RhPt3B2 (space group C2/m, no. 12) / r²SCAN / calculated E_g 0.00 eV
Bi2IrSe4Cl (space group C2/m, no. 12) / HSE06 / calculated E_g 1.13 eV